Calculated properties

amorphous In-Ga mixed oxide with a molar In-to-Ga ratio of 1:1, O atom (bonded to 2 In and 1 Ga; 3.35 Å from the defect) at interstitial H (charge -1; as a hydroxyl; nearest metals Ga at 2.4 Å, Ga at 2.4 Å, Ga at 2.6 Å, In at 2.9 Å and In at 3.1 Å) by LAK on r2SCAN geometries (remark: such values missed their lab check; a learned potential made the glass; it may ionize in a larger cell; metals trap two of the electrons, and in HSE06 such forms are almost never as stable as charge +1; includes a lasting rearrangement of the glass) -> ¹⁷O QCC (C_Q) 4.92 MHz
Ga2O3 in the amorphous state, Ga atom (neighbours O at 1.87, 2.00, 2.05 and 2.06 Å; H at 1.52 Å; nearest metal Ga at 3.03 Å; 1.52 Å from the defect) at an O vacancy holding one H (charge -1; as H on metal; the missing O was bonded to 3 Ga; nearest metals Ga at 1.1 Å, Ga at 1.6 Å, Ga at 2.5 Å, Ga at 3.1 Å and Ga at 3.4 Å) by HSE06 on r2SCAN geometries (remark: such values missed their lab check; a learned potential made the glass; metals trap two of the electrons, and in HSE06 such forms are almost never as stable as charge +1) -> C_Q(⁷¹Ga) -40.3 MHz, η_Q 0.30
CuAl2 (I4/mcm), P migration by the interstitial mechanism, at the highest saddle for diffusion along [001], P next to 5 Al and 4 Cu by r2SCAN meta-GGA -> net Bader charge of phosphorus -2.08 e, QTAIM atomic basin volume of P 22.8 Å^3
non-crystalline In–Ga–Zn oxide with [In]:[Ga]:[Zn] = 4:2:3, O atom (bonded to 3 In; 3.31 Å from the defect) at an O vacancy (charge 0; the missing O was bonded to 3 In; nearest metals In at 1.5 Å, In at 2.1 Å, In at 2.5 Å, Zn at 2.8 Å and Zn at 3.3 Å) by r2SCAN meta-GGA (remark: not checked against measurements; a learned potential made the glass; with the core hole its sign may differ) -> initial-state contribution to the O 1s binding energy shift from the average over O atoms in the defect-free film -0.32 eV, defect-induced initial-state shift in the O 1s binding energy of the same atom -0.14 eV
SiClF(a) → SiF(a) + Cl(a) on the Si-terminated (10-12) face of NbSi2 by harmonic transition-state theory on optB88-vdW//rev-vdW-DF2 (remark: the same calculation in rev-vdW-DF2 missed its lab check on barriers) -> 200 °C forward rate constant, log10(k/s⁻¹) 9.2, 300 °C forward rate constant, log10(k/s⁻¹) 9.7, 400 °C forward rate constant, log10(k/s⁻¹) 10.1, log10 of the site-normalized backward rate constant in s⁻¹ at unit coverages, 300 °C 4.7
Mg2Pb (magnesium plumbide) (Pnma, orthorhombic), r²SCAN geometry, b < a < c setting by r2SCAN meta-GGA -> ρ₀λ product along a (constant mean free path approximation) 28.3 ×10⁻¹⁶ Ω m², ρλ along the b axis at constant λ 25.0 ×10⁻¹⁶ Ω m², resistivity–mean free path product for transport along c, constant-λ approximation 36.5 ×10⁻¹⁶ Ω m², ratio λ/⟨σ⟩ of mean free path to direction-averaged conductivity (constant λ) 29.2 ×10⁻¹⁶ Ω m²
cubic aluminum antimonide, point defect H_Sb, charge state -2, off-site H (interstitial–vacancy-like), free-carrier scattering neglected, defect concentration 1×10²⁰ cm⁻³ by r2SCAN + T-matrix and Boltzmann transport (remark: this method missed its lab check on dopants that give free carriers; rough, as an atom is too loosely held to be harmonic) -> mean phonon-defect scattering rate at 0.5 THz (mass perturbation only) 0.062 ns⁻¹, mean phonon-defect scattering rate at 1 THz (mass perturbation only) 0.95 ns⁻¹, mean phonon-defect scattering rate at 1.5 THz (mass perturbation only) 5.3 ns⁻¹, mean phonon-defect scattering rate at 2 THz (mass perturbation only) 19 ns⁻¹, mean phonon-defect scattering rate at 3 THz (mass perturbation only) 78 ns⁻¹
4H-silicon carbide (P6_3mc, hexagonal), point defect B_i, minimum-energy configuration at every charge state by HSE06 hybrid DFT (remark: not checked against measurements) -> relaxation volume (charge state +2, electron reservoir at the VBM) 2.6 Å^3, relaxation volume in charge state +2 with the Fermi level at the conduction band minimum 3.4 Å^3, dΔE_f/dε for (001) in-plane biaxial strain (positive in tension), q = +2, ε_F = 0 at the VBM -52 meV/%, strain coefficient of the formation energy for uniaxial stress along [100], tension positive, charge state q = +2, E_F = VBM -21 meV/%